Calculated properties

PBEsol on r2SCAN+rVV10 geometries gives a free-standing (0001) film of 7 cation layers cut from wurtzite (P63mc) GaN (2×2 cell, with 3 × (OH⁻ added on the positive face and H⁺ added on the negative face), doped with 1 Sc for Ga per 35 Å² cell, dopants in the outermost cation layer at the polarization's negative face) (remark: the same calculation in r2SCAN+rVV10 missed its lab check) a ΔE_seg from the slab center, negative if favorable of 0.062 eV per Sc.